1. PtSTe (space group F-43m): mBEEF volume 25.0 Å³ per atom